Computed values

formula & case & method & result \\
\hline
WC-type MoC & +1% uniaxial strain along [0001] & DFT (LDA) & average DOS within approximately ±0.2 eV of the Fermi level 0.210 states/eV per atom; average vF 5.626 10⁵ m/s; strain energy Es 2.413 meV/atom; uniaxial stress σ (positive in tension) 8.359 GPa \\
tetragonal WSi2 & +2% biaxial strain in the (001) plane, other dimensions held & DFT-PBE & average DOS within approximately ±0.2 eV of the Fermi level 0.093 states/eV per atom; strain energy Es 16.64 meV/atom; ⟨σ∥⟩ (tension positive) 9.671 GPa \\